LDA predicts that BeCd2HgTe4 [I-42m, no. 121] has an elastic stiffness c33 of 66.91 GPa, an elastic stiffness c44 of 26.07 GPa, a highest zone-center phonon frequency of the computed cell of 447.9 cm^-1, a mixing energy relative to BeCd3Te4 and BeHg3Te4 in the I-42m structure of 0.189 meV/atom, a Poisson's ratio (Hill) of 0.328 and a vL (polycrystal) of 3.402 km/s. HSE06 gives K2GaO2F [P-3m1, no. 164] an elastic stiffness c33 of 194.5 GPa, an elastic stiffness c44 of 46.36 GPa, a Poisson's ratio (Hill) of 0.317, a vL (polycrystal) of 5.892 km/s, a transverse wave speed cT in a polycrystalline solid of 3.050 km/s and a Debye characteristic temperature from elastic data of 426.5 K.